Computed values

With DFT (r2SCAN), we obtain for the F_O-Zr_La associate in A-La2O3 (charge-state-specific ground-state geometry) (remark: not checked against measurements) a relaxation volume of the defect with charge +1, electron chemical potential at the VBM of -2.3 Å3 and a V_rel (q = +1, EF = CBM) of -2.0 Å3. Calculations on the aqueous cleavage of the Si-Si bond of SiF-Si at a corner of a ten-atom cage cut from silicon and capped with H, as on a (111) face (a cluster model of silicon) by NH2O⁻ (3 further explicit waters, etchant at 1 mol/L, associative path) with PBE0-D3(BJ)/SMD//B3LYP-D4 (remark: this method missed its lab check) yield a Gibbs free energy change from the separated reactants to the product complex at 25 °C of -74.6 kJ/mol. Calculations on an O atom (bonded to 2 In and 2 Ga; 2.48 Å from the defect) at an O vacancy holding one H (charge +1; as H on metal; the missing O was bonded to 3 In and 1 Ga; nearest metals In at 2.1 Å, In at 2.3 Å, In at 2.3 Å, Ga at 2.4 Å and Ga at 3.7 Å) in amorphous In-Ga-Zn oxide (In:Ga:Zn = 3:2:1) with HSE06 on r2SCAN geometries (remark: such values missed their lab check; a learned potential made the glass; the sign means little, as η is near 1) yield a ¹⁷O C_Q of -3.39 MHz. With hybrid DFT (HSE06), we obtain for the In_Ga-V_N associate in wurtzite GaN (charge +2, spin 1/2, about Cs symmetry, nucleus: Ga with 4 N at 1.92 to 2.01 Å, 5.19 Å from the atom with the most spin) (remark: rough, as it's sensitive to the k-mesh; the isotropic part lacks core polarization) a ⁶⁹Ga isotropic hyperfine coupling of 17.5 MHz and a Ga-69 dipolar hyperfine constant A_dip (A∥ = A_iso + 2A_dip) of 1.56 MHz.